Computed values

NbWS4 in Pm, sheet, 2 layers; r2SCAN; vacuum work function 6.09 eV